Relaxed structures from a DFT study of S on Si's site at the 90° Shockley partial in Si (Fd-3m)

They can include metastable forms and reference structures, such as a clean host or a free molecule. Learned potentials proposed many of the starting structures, and made any amorphous part.

The defect in the dipole's cell (SSi575, charge +2, net moment 0.6 μB), relaxed in r2SCAN:
576
Lattice="18.8433 -18.9121 -0.0004 21.0148 18.9121 -0.0003 0 0 15.3992" pbc="T T T"
Si 16.449 -12.992 0.04
Si 23.079 -12.994 0.044
Si 18.666 -12.206 0.036
Si 25.253 -12.162 0.038
Si 11.925 -9.856 0.026
Si 7.479 -6.66 0.047
Si 9.707 -5.791 0.044
Si 30.705 3.347 0.049
Si 30.712 5.776 0.03
Si 32.94 6.654 0.041
Si 26.255 9.06 0
Si 28.496 9.853 0.027
Si 15.161 12.19 0.016
Si 21.758 12.212 0.034
Si 17.343 13.001 0.031
Si 23.974 12.997 0.044
Si 21.007 -16.153 0.097
Si 16.548 -15.352 0.077
Si 9.698 -3.375 0.065
Si 31.756 -2.89 0.108
Si 5.074 -2.751 0.104
Si 35.346 2.756 0.086
Si 8.648 2.897 0.128
Si 4.342 3.565 0.099
Si 17.249 15.353 0.088
Si 23.876 15.358 0.086
Si 19.424 16.163 0.086
Si 37.918 -0.395 0.154
Si 2.485 0.402 0.185
Si 35.641 0.398 0.203
Si 4.742 -0.395 0.256
Si 31.238 -0.623 0.402
Si 9.093 0.619 0.53
Si 11.361 0.628 1.423
Si 29.009 -0.619 1.468
Si 15.739 -0.395 1.693
Si 26.415 -3.595 1.824
Si 13.148 -3.476 1.823
Si 19.888 -3.543 1.836
Si 28.628 -2.908 1.807
Si 15.446 -2.742 1.821
Si 22.119 -2.738 1.834
Si 22.357 -0.384 1.793
Si 18 0.396 1.76
Si 24.592 0.42 1.77
Si 18.281 2.747 1.818
Si 24.949 2.761 1.841
Si 11.776 2.911 1.782
Si 13.989 3.599 1.801
Si 20.517 3.551 1.833
Si 14.051 5.938 1.842
Si 15.289 -9.841 1.925
Si 21.94 -9.847 1.919
Si 28.517 -9.8 1.869
Si 17.52 -9.058 1.916
Si 24.136 -9.042 1.911
Si 30.736 -6.795 1.869
Si 17.552 -6.694 1.877
Si 24.154 -6.698 1.874
Si 13.083 -5.857 1.877
Si 19.783 -5.903 1.872
Si 26.359 -5.932 1.854
Si 27.247 3.507 1.856
Si 20.63 5.91 1.869
Si 27.327 5.878 1.893
Si 16.256 6.71 1.86
Si 22.862 6.702 1.88
Si 9.685 6.797 1.861
Si 16.278 9.057 1.896
Si 22.9 9.065 1.917
Si 11.903 9.803 1.869
Si 25.132 9.848 1.929
Si 18.478 9.854 1.912
Si 17.687 -16.143 2.009
Si 19.889 -15.352 2.01
Si 13.085 -13.019 1.971
Si 19.78 -12.995 1.967
Si 15.313 -12.212 1.959
Si 21.98 -12.202 1.962
Si 10.813 -9.03 1.953
Si 10.827 -6.624 1.956
Si 32.91 -5.975 1.952
Si 6.324 -5.891 1.978
Si 32.854 -3.643 2.017
Si 6.251 -3.518 2.015
Si 34.986 -2.76 2.014
Si 8.471 -2.651 2.026
Si 31.947 2.656 2.004
Si 5.44 2.766 2.034
Si 34.171 3.521 2
Si 7.569 3.659 2.04
Si 7.506 5.99 1.969
Si 29.594 6.618 1.95
Si 29.611 9.026 1.952
Si 18.442 12.209 1.952
Si 25.111 12.218 1.963
Si 20.641 13.003 1.961
Si 20.538 15.361 2.005
Si 22.736 16.151 2.016
Si 1.399 -0.402 2.093
Si 38.997 0.407 2.077
Si 34.591 -0.418 2.157
Si 5.813 0.42 2.202
Si 32.301 0.31 2.277
Si 8.091 -0.314 2.389
Si 12.373 -0.305 3.419
Si 28.03 0.318 3.468
Si 25.735 -0.395 3.626
Si 14.666 0.407 3.595
Si 29.643 -3.752 3.749
Si 25.414 -2.739 3.739
Si 12.026 -2.648 3.74
Si 19.061 -0.398 3.703
Si 21.306 0.414 3.721
Si 14.995 2.752 3.721
Si 17.216 3.543 3.745
Si 10.773 3.757 3.733
Si 18.634 -9.842 3.846
Si 25.221 -9.826 3.84
Si 20.848 -9.05 3.839
Si 27.419 -9.052 3.795
Si 14.166 -9.05 3.846
Si 14.195 -6.669 3.807
Si 20.878 -6.69 3.801
Si 27.419 -6.733 3.781
Si 29.638 -6.056 3.778
Si 16.447 -5.904 3.797
Si 23.092 -5.888 3.794
Si 16.546 -3.54 3.754
Si 23.193 -3.531 3.758
Si 18.804 -2.751 3.757
Si 28.389 2.661 3.754
Si 21.598 2.764 3.761
Si 23.857 3.558 3.77
Si 17.321 5.902 3.783
Si 23.966 5.919 3.805
Si 10.778 6.062 3.775
Si 12.997 6.739 3.773
Si 19.537 6.698 3.796
Si 26.219 6.687 3.821
Si 13.001 9.058 3.795
Si 19.572 9.058 3.832
Si 15.197 9.837 3.828
Si 21.787 9.85 3.845
Si 21.006 -16.152 3.942
Si 16.553 -15.348 3.927
Si 16.452 -12.988 3.889
Si 23.08 -12.993 3.893
Si 18.668 -12.203 3.885
Si 25.254 -12.16 3.887
Si 11.928 -9.85 3.877
Si 7.479 -6.66 3.898
Si 9.707 -5.791 3.894
Si 9.698 -3.374 3.916
Si 35.354 2.759 3.935
Si 30.722 3.378 3.902
Si 4.342 3.566 3.947
Si 30.717 5.793 3.888
Si 32.946 6.663 3.891
Si 26.255 9.064 3.854
Si 28.497 9.851 3.879
Si 15.169 12.171 3.869
Si 21.758 12.211 3.88
Si 17.344 13 3.881
Si 23.974 12.997 3.892
Si 17.247 15.354 3.928
Si 23.878 15.358 3.931
Si 19.424 16.162 3.935
Si 31.77 -2.884 3.952
Si 5.075 -2.751 3.951
Si 37.937 -0.394 4.012
Si 2.486 0.402 4.019
Si 8.647 2.895 3.978
Si 4.742 -0.395 4.097
Si 35.673 0.401 4.057
Si 31.318 -0.606 4.322
Si 9.091 0.618 4.38
Si 29.071 -0.615 5.308
Si 11.358 0.628 5.274
Si 15.737 -0.395 5.549
Si 28.645 -2.896 5.647
Si 22.414 -0.384 5.625
Si 17.996 0.398 5.62
Si 24.679 0.408 5.579
Si 11.774 2.91 5.634
Si 28.518 -9.797 5.718
Si 30.736 -6.786 5.713
Si 17.556 -6.69 5.727
Si 24.161 -6.692 5.723
Si 13.083 -5.856 5.728
Si 19.789 -5.9 5.721
Si 26.367 -5.922 5.7
Si 26.43 -3.584 5.667
Si 13.147 -3.475 5.674
Si 19.897 -3.539 5.685
Si 15.446 -2.742 5.673
Si 22.132 -2.733 5.679
Si 18.28 2.748 5.67
Si 24.971 2.754 5.683
Si 27.271 3.487 5.687
Si 13.988 3.599 5.654
Si 20.515 3.553 5.687
Si 14.051 5.939 5.696
Si 20.629 5.912 5.721
Si 27.337 5.866 5.736
Si 16.256 6.707 5.714
Si 22.861 6.704 5.733
Si 9.684 6.799 5.711
Si 11.902 9.81 5.717
Si 13.092 -13.013 5.82
Si 19.786 -12.991 5.816
Si 15.319 -12.207 5.809
Si 21.984 -12.198 5.811
Si 15.293 -9.836 5.775
Si 21.944 -9.842 5.768
Si 17.524 -9.054 5.766
Si 10.814 -9.027 5.804
Si 24.141 -9.037 5.76
Si 10.827 -6.623 5.807
Si 32.917 -5.983 5.799
Si 6.322 -5.889 5.827
Si 34.184 3.528 5.849
Si 7.505 5.991 5.819
Si 29.598 6.622 5.805
Si 29.612 9.029 5.806
Si 16.281 9.052 5.751
Si 22.899 9.067 5.768
Si 18.48 9.851 5.76
Si 25.13 9.851 5.781
Si 18.449 12.204 5.796
Si 25.109 12.221 5.814
Si 20.646 13.001 5.81
Si 20.547 15.357 5.848
Si 17.699 -16.139 5.856
Si 19.897 -15.347 5.86
Si 32.866 -3.653 5.852
Si 6.249 -3.516 5.865
Si 34.996 -2.762 5.862
Si 8.469 -2.651 5.876
Si 1.426 -0.4 5.937
Si 39.04 0.415 5.914
Si 31.963 2.662 5.857
Si 5.437 2.767 5.883
Si 7.567 3.66 5.89
Si 22.744 16.151 5.862
Si 34.632 -0.416 6.014
Si 5.805 0.419 6.05
Si 8.085 -0.314 6.238
Si 32.354 0.325 6.18
Si 12.369 -0.306 7.269
Si 28.071 0.318 7.321
Si 14.66 0.406 7.445
Si 19.088 -0.397 7.547
Si 25.771 -0.393 7.476
Si 27.421 -9.046 7.645
Si 27.422 -6.726 7.63
Si 29.641 -6.049 7.627
Si 16.45 -5.902 7.646
Si 23.099 -5.883 7.643
Si 29.647 -3.746 7.596
Si 16.551 -3.538 7.603
Si 23.204 -3.525 7.606
Si 18.812 -2.749 7.606
Si 25.427 -2.734 7.585
Si 12.023 -2.648 7.59
Si 21.35 0.408 7.56
Si 28.401 2.661 7.603
Si 14.993 2.75 7.571
Si 21.609 2.761 7.607
Si 17.214 3.542 7.596
Si 23.87 3.548 7.613
Si 10.772 3.76 7.583
Si 17.321 5.9 7.635
Si 10.777 6.065 7.626
Si 12.995 6.748 7.625
Si 19.536 6.7 7.648
Si 12.998 9.071 7.648
Si 16.461 -12.982 7.738
Si 23.081 -12.991 7.744
Si 18.676 -12.197 7.735
Si 25.255 -12.157 7.737
Si 11.93 -9.849 7.727
Si 18.639 -9.837 7.696
Si 25.224 -9.822 7.69
Si 14.168 -9.048 7.696
Si 20.854 -9.046 7.689
Si 7.477 -6.657 7.747
Si 14.197 -6.667 7.657
Si 20.884 -6.686 7.65
Si 9.706 -5.79 7.744
Si 30.724 5.791 7.743
Si 23.971 5.912 7.652
Si 26.225 6.677 7.664
Si 32.951 6.665 7.741
Si 19.573 9.059 7.683
Si 26.256 9.058 7.701
Si 15.198 9.839 7.681
Si 21.787 9.852 7.696
Si 28.495 9.856 7.728
Si 15.174 12.174 7.719
Si 21.759 12.213 7.732
Si 17.354 12.991 7.727
Si 23.974 12.999 7.744
Si 21.008 -16.151 7.794
Si 16.569 -15.34 7.777
Si 9.696 -3.374 7.766
Si 31.783 -2.897 7.783
Si 5.074 -2.75 7.803
Si 37.997 -0.391 7.845
Si 35.374 2.768 7.779
Si 8.646 2.897 7.828
Si 30.736 3.368 7.755
Si 4.343 3.568 7.798
Si 17.271 15.341 7.761
Si 23.877 15.36 7.784
Si 19.442 16.16 7.778
Si 2.485 0.403 7.878
Si 35.763 0.421 7.867
Si 4.742 -0.394 7.953
Si 31.346 -0.624 8.176
Si 9.087 0.619 8.23
Si 11.355 0.628 9.124
Si 29.104 -0.593 9.191
Si 15.74 -0.396 9.392
Si 24.718 0.402 9.441
Si 26.436 -3.574 9.518
Si 13.147 -3.475 9.523
Si 19.903 -3.537 9.534
Si 28.651 -2.872 9.49
Si 15.446 -2.742 9.52
Si 22.141 -2.732 9.529
Si 22.439 -0.385 9.481
Si 18.001 0.397 9.457
Si 18.283 2.747 9.517
Si 24.977 2.751 9.534
Si 11.773 2.91 9.483
Si 27.276 3.484 9.536
Si 13.987 3.598 9.502
Si 20.518 3.551 9.531
Si 14.051 5.937 9.543
Si 15.294 -9.837 9.625
Si 21.947 -9.839 9.619
Si 28.52 -9.789 9.569
Si 17.525 -9.054 9.616
Si 24.144 -9.032 9.61
Si 30.734 -6.761 9.571
Si 17.558 -6.689 9.576
Si 24.166 -6.686 9.573
Si 13.084 -5.856 9.577
Si 19.791 -5.898 9.57
Si 26.373 -5.913 9.551
Si 20.63 5.911 9.568
Si 27.339 5.864 9.585
Si 29.596 6.63 9.649
Si 16.256 6.707 9.564
Si 22.863 6.702 9.578
Si 9.686 6.805 9.562
Si 16.281 9.052 9.602
Si 22.9 9.066 9.616
Si 11.902 9.828 9.572
Si 25.131 9.848 9.628
Si 18.48 9.851 9.612
Si 17.7 -16.139 9.711
Si 19.899 -15.347 9.712
Si 13.096 -13.014 9.669
Si 19.787 -12.99 9.667
Si 15.323 -12.208 9.659
Si 21.986 -12.196 9.662
Si 10.814 -9.026 9.653
Si 10.827 -6.622 9.657
Si 32.923 -5.98 9.655
Si 6.322 -5.888 9.678
Si 32.898 -3.641 9.68
Si 6.249 -3.515 9.716
Si 35.039 -2.781 9.698
Si 8.469 -2.65 9.726
Si 31.984 2.647 9.718
Si 5.439 2.769 9.735
Si 34.201 3.525 9.7
Si 7.569 3.663 9.74
Si 7.508 5.996 9.669
Si 29.611 9.035 9.653
Si 18.449 12.205 9.651
Si 25.11 12.219 9.663
Si 20.646 13.002 9.662
Si 20.545 15.359 9.703
Si 22.742 16.153 9.716
Si 1.42 -0.398 9.8
Si 34.789 -0.427 9.817
Si 39.03 0.413 9.786
Si 32.568 0.31 9.889
Si 5.807 0.421 9.903
Si 8.086 -0.313 10.089
Si 12.371 -0.306 11.117
Si 28.143 0.317 11.234
Si 14.664 0.406 11.291
Si 25.436 -2.736 11.444
Si 12.024 -2.648 11.439
Si 19.077 -0.398 11.387
Si 25.808 -0.397 11.357
Si 21.331 0.41 11.393
Si 14.995 2.75 11.418
Si 17.216 3.541 11.444
Si 10.772 3.759 11.432
Si 18.636 -9.839 11.546
Si 25.232 -9.811 11.54
Si 14.168 -9.049 11.545
Si 20.851 -9.047 11.538
Si 27.431 -9.027 11.495
Si 14.196 -6.668 11.506
Si 20.883 -6.686 11.5
Si 27.435 -6.7 11.482
Si 29.655 -5.991 11.487
Si 16.449 -5.903 11.495
Si 23.098 -5.883 11.493
Si 29.641 -3.66 11.463
Si 16.549 -3.539 11.451
Si 23.208 -3.525 11.459
Si 18.809 -2.75 11.452
Si 28.396 2.669 11.462
Si 21.606 2.762 11.453
Si 23.867 3.55 11.458
Si 17.323 5.899 11.484
Si 23.969 5.913 11.499
Si 10.778 6.064 11.474
Si 12.996 6.743 11.471
Si 19.538 6.699 11.496
Si 26.223 6.678 11.511
Si 13 9.064 11.492
Si 19.573 9.058 11.534
Si 26.256 9.059 11.549
Si 15.197 9.838 11.531
Si 21.788 9.851 11.545
Si 21.01 -16.149 11.646
Si 16.565 -15.346 11.63
Si 16.456 -12.987 11.591
Si 23.086 -12.986 11.594
Si 18.672 -12.2 11.586
Si 25.26 -12.149 11.587
Si 11.93 -9.849 11.576
Si 7.477 -6.658 11.598
Si 9.707 -5.79 11.594
Si 9.697 -3.374 11.615
Si 31.818 -2.897 11.619
Si 35.369 2.759 11.639
Si 30.718 3.383 11.588
Si 4.346 3.571 11.649
Si 30.723 5.801 11.578
Si 32.952 6.664 11.589
Si 28.495 9.855 11.578
Si 15.172 12.174 11.575
Si 21.759 12.212 11.583
Si 17.352 12.992 11.583
Si 23.974 12.998 11.594
Si 17.264 15.341 11.63
Si 23.876 15.359 11.636
Si 19.436 16.16 11.637
Si 5.073 -2.75 11.654
S 31.586 -0.619 11.738
Si 37.972 -0.394 11.723
Si 2.486 0.405 11.734
Si 8.646 2.896 11.678
Si 4.742 -0.394 11.805
Si 35.722 0.408 11.773
Si 9.09 0.618 12.08
Si 11.359 0.628 12.973
Si 15.74 -0.396 13.241
Si 28.828 -0.577 13.276
Si 22.4 -0.384 13.313
Si 18.001 0.396 13.306
Si 24.659 0.408 13.269
Si 11.775 2.91 13.332
Si 28.519 -9.793 13.416
Si 30.73 -6.777 13.411
Si 17.553 -6.694 13.425
Si 24.155 -6.695 13.424
Si 13.083 -5.857 13.426
Si 19.786 -5.902 13.419
Si 26.361 -5.928 13.408
Si 26.417 -3.592 13.384
Si 13.147 -3.475 13.372
Si 19.895 -3.541 13.381
Si 28.634 -2.887 13.404
Si 15.446 -2.742 13.369
Si 22.13 -2.735 13.376
Si 18.282 2.746 13.366
Si 24.962 2.753 13.381
Si 27.261 3.49 13.39
Si 13.989 3.598 13.351
Si 20.518 3.551 13.38
Si 14.052 5.937 13.392
Si 20.63 5.911 13.418
Si 27.333 5.867 13.433
Si 16.257 6.707 13.413
Si 22.862 6.702 13.428
Si 9.686 6.802 13.409
Si 11.902 9.816 13.412
Si 13.079 -13.031 13.52
Si 19.784 -12.993 13.517
Si 15.309 -12.22 13.509
Si 21.983 -12.199 13.512
Si 15.287 -9.845 13.475
Si 21.942 -9.844 13.468
Si 17.519 -9.06 13.465
Si 10.813 -9.029 13.503
Si 24.139 -9.039 13.46
Si 10.827 -6.624 13.506
Si 32.904 -5.959 13.488
Si 6.322 -5.889 13.528
Si 31.924 2.638 13.525
Si 34.165 3.502 13.546
Si 7.507 5.994 13.518
Si 29.595 6.62 13.498
Si 29.611 9.028 13.502
Si 16.281 9.052 13.452
Si 22.9 9.065 13.466
Si 25.131 9.848 13.478
Si 18.479 9.851 13.463
Si 18.447 12.206 13.505
Si 25.11 12.219 13.513
Si 20.645 13.001 13.513
Si 17.697 -16.141 13.564
Si 19.896 -15.349 13.563
Si 32.867 -3.613 13.574
Si 6.249 -3.516 13.566
Si 35.01 -2.767 13.56
Si 8.469 -2.65 13.576
Si 39.026 0.412 13.645
Si 5.439 2.768 13.585
Si 7.569 3.662 13.59
Si 20.542 15.358 13.558
Si 22.74 16.151 13.568
Si 1.417 -0.4 13.653
Si 34.595 -0.432 13.678
Si 32.274 0.272 13.77
Si 5.808 0.42 13.754
Si 8.088 -0.313 13.94
Si 12.373 -0.306 14.967
Si 14.666 0.406 15.141
Si 27.834 0.361 15.148
Si 19.073 -0.398 15.239
Si 25.607 -0.397 15.232
Si 21.326 0.41 15.248
Si 27.417 -9.057 15.346
Si 27.413 -6.74 15.334
Si 29.635 -6.075 15.335
Si 16.447 -5.905 15.345
Si 23.085 -5.894 15.345
Si 29.639 -3.778 15.32
Si 16.547 -3.54 15.301
Si 23.179 -3.539 15.31
Si 18.807 -2.752 15.302
Si 25.395 -2.749 15.299
Si 12.025 -2.648 15.289
Si 28.348 2.676 15.328
Si 14.995 2.75 15.268
Si 21.602 2.762 15.304
Si 17.217 3.54 15.293
Si 23.861 3.552 15.31
Si 10.773 3.76 15.282
Si 17.323 5.899 15.334
Si 23.968 5.914 15.35
Si 10.778 6.065 15.323
Si 12.997 6.744 15.319
Si 19.538 6.698 15.346
Si 12.999 9.066 15.34
Si 18.631 -9.845 15.395
Si 25.219 -9.829 15.39
Si 14.164 -9.054 15.395
Si 20.846 -9.053 15.388
Si 14.194 -6.671 15.356
Si 20.873 -6.694 15.35
Si 26.222 6.68 15.363
Si 19.573 9.058 15.384
Si 15.193 9.85 15.373
Si 21.788 9.85 15.395
